First-principles data

r²SCAN+rVV10 run on adsorbate-free Mo(110), surface Mo atom (bonded to 10 Mo, and to C of the adsorbate; level with the adsorbate-free surface's top heavy atom) beside intact adsorbed 1,2,4-triazole, at a coverage of 0.89/nm² finished: shortest bond length Mo-Mo = 2.66 Å, longest bond length Mo-Mo = 3.16 Å, bond length Mo-C (to the adsorbate) = 2.42 Å